DFT results

MoFe2 intermetallic in Fd-3m by DFT (r2SCAN) => enthalpy of formation 0.1 eV/atom
TlPuV2O8 (thallium plutonium vanadium oxide) in C2/m by r2SCAN+U => mean atomic volume 18 Å³/atom
Nb5Te4 (niobium telluride) in I4/m by DFT (r2SCAN) => reflectance at a wavelength of 450 nm 42 %, reflectance at a wavelength of 550 nm 48 %, reflectance at a wavelength of 633 nm 49 %, reflectance at a wavelength of 650 nm 49 %
RbTl2Br3 in Immm by r2SCAN+rVV10 => theoretical direct gap Eg^dir 3.20 eV, theoretical band gap with SOC 2.89 eV
HfTaN3 in Pnma by DFT (r2SCAN) => enthalpy of formation -1.5 eV/atom
Y2FeSbO7 in Imma by r2SCAN+U => second-order elastic constant C11 318 GPa, second-order elastic constant C12 130 GPa, second-order elastic constant C13 114 GPa, second-order elastic constant C22 327 GPa, second-order elastic constant C23 112 GPa, second-order elastic constant C33 331 GPa
C12H17PS in P1 by r2SCAN+rVV10 shifted to the HSE06 gap => static index of refraction (electronic only) 1.73, high-frequency relative permittivity 3.01, index of refraction n for 589 nm light 1.77, optical anisotropy Δn in the long-wavelength limit 0.110, 589 nm birefringence 0.124, Abbe's number 29
MnAs2S4 in C2/m by r2SCAN+rVV10 => Curie–Weiss temperature -88 K
Fe3Al2Ge3 (iron aluminum germanide) in P-1 by DFT (r2SCAN) => second-order elastic constant C11 228 GPa, second-order elastic constant C12 57.1 GPa, second-order elastic constant C13 33.5 GPa, second-order elastic constant C22 225 GPa, second-order elastic constant C23 49.2 GPa, second-order elastic constant C33 220 GPa
Nb2NiAu intermetallic in P4/mmm by DFT (r2SCAN) => ⟨q_Bader⟩(Nb) 0.87 e, ⟨q_Bader⟩(Ni) -0.42 e, ⟨q_Bader⟩(Au) -1.32 e
Zn2NiSbO6 in P21/m by r2SCAN+U => average on-site plus induced spin moment μs per Ni 1 μB
SrCaNiZn in R3m by r2SCAN+rVV10 => rigidity modulus 11.7 GPa, Young's modulus E 31.1 GPa, Poisson ratio (ν) 0.32, calculated density 3.68 g/cm3, bulk modulus B 27.5 GPa, A^U 1.3
NaAgBiBr5 (sodium silver bismuth bromide) in C2/c by r2SCAN+rVV10 => centroid of the occupied Br 4p PDOS (E_VBM = 0) -1.88 eV
tetragonal Heusler Rh2FeSn by DFT (r2SCAN) => rigidity modulus 84.2 GPa, Young's modulus E 222 GPa, Poisson ratio (ν) 0.32, calculated density 10.6 g/cm3, bulk modulus B 200 GPa, A^U 0.33
KCaAsS4 in P2_1/m by hybrid DFT (HSE06) => theoretical direct gap Eg^dir 3.14 eV, theoretical band gap with SOC 3.00 eV
Y6PSe2S3 in C2/m by DFT (r2SCAN) => bulk modulus 90 GPa
Na3FeRh2O6 (sodium iron rhodium oxide) in C2/m by r2SCAN+U => enthalpy of formation -1.6 eV/atom
Sr2LaBiO6 (strontium lanthanum bismuth oxide) in C2/m by DFT (r2SCAN) => magnitude of CQ(La) 38.1 MHz, highest zero-field quadrupole resonance frequency of the La nuclei 8.14 MHz, Vzz at the Bi nucleus -3.39 ×10²¹ V/m², ηQ(Bi) 0.25, magnitude of CQ(Bi) 34.6 MHz, highest zero-field quadrupole resonance frequency of the Bi nuclei 5.74 MHz
Y6AgS5 (yttrium silver sulfide) in C2/m by DFT (r2SCAN) => density of states at the Fermi level 0.39 per eV per atom
BaNi6P2 (barium nickel phosphide) in P4/mmm by DFT (r2SCAN) => average atomic basin volume of barium from Bader analysis 25.1 Å3, average atomic basin volume of nickel from Bader analysis 11.5 Å3, average atomic basin volume of phosphorus from Bader analysis 19.6 Å3
ZnScAlO4 (zinc scandium aluminum oxide) in Imma by DFT (r2SCAN) => second-order elastic constant C44 117 GPa, second-order elastic constant C55 117 GPa, second-order elastic constant C66 61.9 GPa
KTl2PuF6 in P-1 by r2SCAN+U => Pu local moment 4.36 μB
Ga5As2PS3 in Pmm2 by DFT (r2SCAN) => rigidity modulus 32.0 GPa, Young's modulus E 79.9 GPa, Poisson ratio (ν) 0.25, calculated density 4.23 g/cm3, bulk modulus B 52.9 GPa, A^U 1.0
antiperovskite Sr3PbO in Pm-3m by r2SCAN+rVV10 => ⟨q_Bader⟩(Sr) 1.33 e, ⟨q_Bader⟩(Pb) -2.44 e, ⟨q_Bader⟩(O) -1.56 e
BiFe(AsO4)2 in I-4m2 by r2SCAN+U shifted to the HSE06 gap => static index of refraction (electronic only) 2.13, high-frequency relative permittivity 4.53, index of refraction n for 589 nm light 2.27, optical anisotropy Δn in the long-wavelength limit 0.123, 589 nm birefringence 0.170, lowest photon energy with direct absorption coefficient α_dir ≥ 1 μm⁻¹ 1.88 eV
Ru3Rh13 intermetallic in Amm2 by DFT (r2SCAN) => 4d-projected local density of states at the Fermi level per eV per ruthenium atom 1.13, 4d-projected local density of states at the Fermi level per eV per rhodium atom 1.07
AcMo(PO4)2 in P-3 by r2SCAN+U => minimum P–O interatomic distance 1.54 Å, minimum Mo–O interatomic distance 2.11 Å, minimum Ac–O interatomic distance 2.75 Å
Na4U3OsN8 (sodium uranium osmium nitride) in R-3m by DFT (r2SCAN) => minimum U–N interatomic distance 2.19 Å, minimum Os–N interatomic distance 2.25 Å, minimum Na–N interatomic distance 2.57 Å
La6P5Te in C2/m by r2SCAN+rVV10 => σ_abs/V for a small spherical nanoparticle in water at λ = 400–700 nm 9.6 μm²/μm³, σ_abs/V for a small spherical nanoparticle in water at λ = 700–1350 nm 2.1 μm²/μm³
La2UO6 (lanthanum uranium oxide) in Immm by r2SCAN + spin-orbit coupling => VB spin splitting 0.00 meV, valence-band linear Rashba/Dresselhaus spin-splitting coefficient 0.00 eV Å, conduction-band spin splitting 0.00 meV, conduction-band spin-splitting coefficient α 0.00 eV Å
K2Li14Pb3O14 (potassium lithium lead oxide) in Immm by DFT (r2SCAN) => me* 0.60 m0
Rh2PdInB (rhodium palladium indium boride) in P4/mmm by DFT (r2SCAN) => bulk modulus 197 GPa